* 16-formula-unit wurtzite MgO supercell with 8 Zn_Mg, one quasi-random realization, no residual stress: LDA (remark: not checked against measurements; the wurtzite cell's phonons weren't tested) polymorph energy relative to rock salt 37.7 meV per formula unit
* H-covered Si(001)-(2×1) with rebonded SB step edges, apart from the reacting sites, reaction SiH2Cl2(g) → SiH2Cl* + Cl* (dissociative adsorption) at two neighbouring rebonded atoms at a step's foot (bare Si and bare Si), 4.73 nm² surface cell: RPBE//r2SCAN+rVV10 (remark: r2SCAN+rVV10 missed its lab check on barriers; a lower path may exist) activation energy with respect to the adsorbed reactant 0.04 eV, TS energy vs. separated reactants 0.22 eV, energy barrier of the reverse step 2.16 eV, energetic span of the reaction path (largest rise from any state to a later one) 0.22 eV
* gaseous IrOF2, name: difluorooxoiridium: binary-encounter-Bethe (BEB) theory on G0W0 levels//ωB97X-D3(BJ) (remark: not checked against measurements) 100 eV total electron ionisation (EI) cross-section 9.11 Å², 200 eV total electron ionisation (EI) cross-section 8.05 Å², 500 eV total electron ionisation (EI) cross-section 5.18 Å², 1000 eV total electron ionisation (EI) cross-section 3.26 Å²
* amorphous In-Ga-Zn oxide (In:Ga:Zn = 10:1:1), O atom (bonded to 4 In at 2.11 to 2.46 Å), defect-free, quenched sample 7: r2SCAN (remark: such values missed their lab check; a learned potential made the glass) ¹⁷O C_Q 1.73 MHz, η_Q 0.62
* AlAs in F-43m, S on As's site at the Al core of the 90° Shockley partial, Burgers vector 1/6⟨112⟩, line along ⟨110⟩, glide plane (111), core structure: glide set, with the double-period reconstruction, one defect per 16.1 Å of line: HSE06 on r2SCAN geometries (remark: the same calculation in r2SCAN missed its lab check in Si; includes the potential of a charged line, which depends on the cell) dislocation binding energy for a Fermi level 0.94 eV above the valence band maximum, positive if attractive 0.69 eV, dislocation binding energy for a Fermi level 1.68 eV above the valence band maximum, positive if attractive 0.69 eV
* pristine β-Ga2O3(010), etch step Cl2(g) → Cl (on 1 O) + Cl (on 2 Ga), with the surface's O-Ga formed (Cl2 breaking its Cl-Cl bond), 1.37 nm² surface cell: r2SCAN+rVV10 (remark: the surface is metastable, as it has a lower form) vibrational zero-point correction to ΔE‡ with respect to the pre-reaction adsorption complex 0.00 eV, zero-point vibrational energy (ZPVE) contribution to the transition state energy relative to isolated reactants 0.03 eV, ZPE correction to the reactant adsorption energy 0.03 eV, ZPE correction to the reaction energy (separated reactants → product) 0.04 eV
* non-crystalline In–Ga–Zn oxide with [In]:[Ga]:[Zn] = 2:3:1, Ga atom (neighbours O at 1.82, 1.83 and 1.83 Å; H at 1.64 Å; nearest metal Ga at 3.14 Å; 1.64 Å from the defect) at an O vacancy holding two H (charge +2; as one H on metal and a hydroxyl; the missing O was bonded to 1 In and 2 Ga; nearest metals Ga at 1.9 Å, In at 2.1 Å, Ga at 2.5 Å, In at 3.1 Å and Ga at 3.5 Å): r2SCAN (remark: not checked against measurements; a learned potential made the glass; without the cell's charged background, about 0.2 eV higher per unit of positive charge; with the core hole its sign may differ) initial-state ΔBE(Ga 1s) vs. the Ga mean in the defect-free film 0.20 eV, Ga 1s binding energy shift in the initial-state approximation, relative to the same atom without the defect 0.51 eV
* a-GaZnO (Ga:Zn = 1:5), Zn atom (bonded to 4 O; 3.11 Å from the defect) at an O vacancy holding one H (charge -1; as H on metal; the missing O was bonded to 4 Zn; nearest metals Zn at 1.6 Å, Zn at 1.8 Å, Zn at 2.1 Å, Zn at 2.3 Å and Zn at 3.1 Å): LAK on r2SCAN geometries (remark: such values missed their lab check; a learned potential made the glass; it may ionize in a larger cell; metals trap two of the electrons, and in HSE06 such forms are almost never as stable as charge +1) ⁶⁷Zn NMR quadrupolar coupling parameter C_Q 23.1 MHz